* 4H-SiC, F interstitial neighboring a Ga dopant on a Si site (F_i–Ga_Si), 4H host, -1 charge state, spin-1/2 center at the silicon h site, symmetry close to C1: DD-PBE0 on HSE06 geometries (remark: this charge is never the stable one) total carbon spin population 0.84 electrons, total fluorine spin population 0.06 electrons, total gallium spin population 0.04 electrons, total silicon spin population 0.05 electrons